DFT results

When KLaHfPbO$_{6}$ [F$\bar{4}$3m, No. 216] is calculated with PBE, the calculated band gap E$_{g}$ is 2.66 eV.